hexagonal niobium diboride
functional: DFT-PBEsol
volume: 9 Å³/atom

SrCdH4F8 [F222]
functional: DFT-HSE06
volume: 12 Å³/atom